Simulation summary

- elementary step Si₂H₆* → SiH₃SiH₂* + H* on O-covered Mo(110) with 8.0 preadsorbed O atoms per nm², 1.12 nm² cell: rev-vdW-DF2 (remark: this method missed its lab check on clean surfaces' barriers; the layer rearranges into a higher form than its reference, and a lower one may exist; an adsorbate has partly split) E_a,rev (from separately adsorbed products) 0.32 eV
- reaction O2* → 2 O* on Ru(0001) precovered with 1.3 chd per nm², 1.59 nm² cell, chd: 1,3-cyclohexadiene: RPBE//rev-vdW-DF2 (remark: the search may have missed a lower arrangement of the layer; the saddle is mainly another motion than the bond's breaking) E_a,rev (from separately adsorbed products) 3.62 eV
- reaction Si2H6* → 2 SiH3* on Si-terminated C54-TiSi2(111) precovered with 3.7 N(CH3)2 per nm², 1.36 nm² cell: rev-vdW-DF2 (remark: this method missed its lab check on clean surfaces' barriers; the layer rearranges into a higher form than its reference, and a lower one may exist) E_a,rev (from separately adsorbed products) 0.87 eV, TS energy vs. gas-phase reactant 0.46 eV